Formula	Functional	Result
atomic oxygen on a +2% strained Ag(111) surface	the mean of r2SCAN and BEEF-vdW	oxygen adsorption energy (θ = 1/4 ML) -0.447 eV; incremental adsorption energy of O from 1/4 to 1/2 ML coverage 0.478 eV; adsorption energy E_ads of the O added between 1/2 and 1 ML 1.52 eV; work function shift at 1/4 ML coverage 1.15 eV; ν⊥(O) at 1/4 ML 347 cm⁻¹; energy of interchanging the first and second layers of the O-covered surface 0.00 eV/atom
oxygen chemisorbed on a one-atom-thick aluminum overlayer on the (110) face of vanadium	PET-MAD (a learned potential)	oxygen adsorption energy (θ = 1/4 ML) -4.91 eV; incremental adsorption energy of O from 1/4 to 1/2 ML coverage -4.97 eV; adsorption energy E_ads of the O added between 1/2 and 1 ML -5.66 eV; ν⊥(O) at 1/4 ML 404 cm⁻¹
chemisorbed oxygen on Ti(0001)	r2SCAN (free layers: 2, layers: 4)	oxygen adsorption energy (θ = 1/4 ML) -6.38 eV; incremental adsorption energy of O from 1/4 to 1/2 ML coverage -6.06 eV; work function shift at 1/4 ML coverage -0.32 eV; ν⊥(O) at 1/4 ML 475 cm⁻¹
oxygen on a monolayer of V on Pt(111) at +4% strain	r2SCAN (free layers: 2, layers: 4, spin orbit: False)	oxygen adsorption energy (θ = 1/4 ML) -6.11 eV; work function shift at 1/4 ML coverage 0.11 eV
atomic oxygen on a +3% strained Cu(111) surface	PET-MAD (a learned potential)	oxygen adsorption energy (θ = 1/4 ML) -2.85 eV; incremental adsorption energy of O from 1/4 to 1/2 ML coverage -1.62 eV; adsorption energy E_ads of the O added between 1/2 and 1 ML 0.105 eV; ν⊥(O) at 1/4 ML 439 cm⁻¹
oxygen on a monolayer of Ti on Ir(111) at +8% strain	r2SCAN	oxygen adsorption energy (θ = 1/4 ML) -6.80 eV; ν⊥(O) at 1/4 ML 479 cm⁻¹
chemisorbed O on 1 ML Fe/Ti(0001) strained by +3%	PET-MAD (a learned potential)	oxygen adsorption energy (θ = 1/4 ML) -5.57 eV; incremental adsorption energy of O from 1/4 to 1/2 ML coverage -4.98 eV; adsorption energy E_ads of the O added between 1/2 and 1 ML -3.59 eV; ν⊥(O) at 1/4 ML 347 cm⁻¹
chemisorbed oxygen on Sc(0001)	HSE06	oxygen adsorption energy (θ = 1/4 ML) -6.79 eV; incremental adsorption energy of O from 1/4 to 1/2 ML coverage -6.73 eV; adsorption energy E_ads of the O added between 1/2 and 1 ML -6.64 eV; work function shift at 1/4 ML coverage -0.27 eV